formula; symmetry; theory; formation energy [eV per atom]
CaPtNiGa₂; I4̄m2; hybrid DFT (HSE06); -0.67
In₄GaAs₄Sb; R3m; DFT-PBEsol; -0.18